First-principles data

Task: estimate the LAK result for cubic ordered Al0.25In0.75Sb (P-43m).
Answer: mixing energy relative to InSb and AlSb in the F-43m structure 9.117 meV per atom

Task: estimate the LAK result for Al3InSb4 (P-43m).
Answer: mixing energy relative to InSb and AlSb in the F-43m structure 11.62 meV per atom